DFT results

When the band of the rock of CH3 bonded to N (mixed with the antisymmetric N-C stretch of CH3 bonded to N; the 2nd highest in wavenumber of 3 such; 10 modes per cell) at the reacting site after the step N-H* + Hf(NMe2)4 → N-Hf(NMe2)3* + HNMe2 on AlN(10-10) fully covered with Al–NH2 and N–H groups (one adsorbate per top-layer Al or N) (0.9 nm² per periodic cell) is calculated with PBEsol (remark: not checked against measurements; the product may have lower forms), the IR intensity per cell with the field normal to the surface is 7.5 km/mol.
We ran r²SCAN+rVV10 on an O atom (bonded to C and Al; accepting 2 H bonds from O) of intact adsorbed AlMe2(OiPr) on hydroxylated α-Al2O3(0001), with 15.3 bridging OH per nm² (coverage 0.73 per nm²) and found that its bond distance R(O–C) is 1.42 Å, its bond distance R(O–Al) is 1.78 Å, its shortest H···acceptor distance among hydrogen bonds accepted from O is 1.65 Å and its height relative to the topmost heavy atom of the surface before adsorption is 2.2 Å.
We ran PBE0-D3(BJ)//ωB97X-D3(BJ) on the gas-phase dissociative ionization e⁻ + IrCp(CO)2 → IrCp(CO) + CO⁺ + 2 e⁻ (remark: not checked against measurements; a ground state's spin is unsure) and found that its 0 K thermochemical threshold energy is 17.08 eV.
We ran PBE0-D3(BJ)/SMD//B3LYP-D4 on the aqueous cleavage of the Si-N bond of Si(NHSiH3)3-NH2 (a cluster model of silicon nitride) by HO2⁻ (keeping its O-O bond) (3 further explicit waters, etchant at 1 mol/L, associative path) (remark: this method missed its lab check) and found that its G(INT3, adduct) − G(separated reactants) at 25 °C is 33.2 kJ mol⁻¹, its relative Gibbs energy of TS4 (Si-N bond breaking, 25 °C, separated reactants set to zero) is 43.2 kJ mol⁻¹ and its Gibbs free energy of the product complex relative to the separated reactants at 25 °C is -21.3 kJ mol⁻¹.